Calculated properties

Formula, Space group, System, Method, Total spin population on the C atoms [electrons], Total spin population on the Si atoms [electrons]
3C-SiC, "F-43m, No. 216", "Si(C) center, 3C phase, +1 charge state, spin-1/2 state, near-Cs symmetry", hybrid DFT (HSE06), 0.50, 0.50